Simulation summary

crystal	symmetry	method	result
KPuO3Cl	Cmcm, No. 63	r2SCAN+U	average net Bader charge per K atom 0.89 e; average net Bader charge per Pu atom 2.70 e; average net Bader charge per Cl atom -0.76 e; average net Bader charge per O atom -0.94 e
TiV4W2	P1, No. 1	r2SCAN meta-GGA	average net Bader charge per Ti atom 0.98 e; average net Bader charge per V atom 0.37 e; average net Bader charge per W atom -1.23 e
Y11Au4Al9	Cmmm, No. 65	r2SCAN meta-GGA	average net Bader charge per Y atom 1.50 e; average net Bader charge per Au atom -2.05 e; average net Bader charge per Al atom -0.93 e
Ta2RhC	R-3m, No. 166	r2SCAN meta-GGA	average net Bader charge per Ta atom 1.54 e; average net Bader charge per Rh atom -1.06 e; average net Bader charge per C atom -2.01 e
monocalcium silicate	P21/c, No. 14	r2SCAN meta-GGA	average net Bader charge per Ca atom 1.64 e; average net Bader charge per Si atom 3.31 e; average net Bader charge per O atom -1.65 e
ordered IrGa0.2Al0.8	P4/mmm, No. 123	r2SCAN meta-GGA	average net Bader charge per Ir atom -2.01 e; average net Bader charge per Ga atom 0.90 e; average net Bader charge per Al atom 2.29 e
Ni2Pt3Ga3	P63/mcm, No. 193	r2SCAN meta-GGA	average net Bader charge per Ni atom -0.09 e; average net Bader charge per Pt atom -0.58 e; average net Bader charge per Ga atom 0.64 e
CaPdAg2	Cmcm, No. 63	r2SCAN meta-GGA	average net Bader charge per Ca atom 1.42 e; average net Bader charge per Pd atom -0.67 e; average net Bader charge per Ag atom -0.37 e
pyrochlore manganese pyroantimonate	-	r2SCAN+U	average net Bader charge per Mn atom 1.56 e; average net Bader charge per Sb atom 3.15 e; average net Bader charge per O atom -1.35 e
PbCuScS3	Cmcm	r2SCAN meta-GGA	average net Bader charge per Pb atom 1.17 e; average net Bader charge per Cu atom 0.44 e; average net Bader charge per Sc atom 1.85 e; average net Bader charge per S atom -1.15 e
pentahydrite (MgSO4·5H2O)	-	r2SCAN+rVV10	average net Bader charge per Mg atom 1.79 e; average net Bader charge per H atom 0.64 e; average net Bader charge per S atom 4.09 e; average net Bader charge per O atom -1.36 e
La2CoInSn	P4/mmm, No. 123	r2SCAN meta-GGA	average net Bader charge per La atom 1.23 e; average net Bader charge per Co atom -0.95 e; average net Bader charge per In atom -0.09 e; average net Bader charge per Sn atom -1.42 e